Simulation summary

| crystal | symmetry | theory | remark | MgAg$_2$SnTe$_4$–MgAg$_2$SnSe$_4$ mixing energy (I-42m endmembers as reference) [meV/atom] |
|---|---|---|---|---|
| MgAg2SnTe2Se2 | Fmm2 | DFT (LDA) | doubtful: it includes the strain energy of another functional's geometry | 10.20 |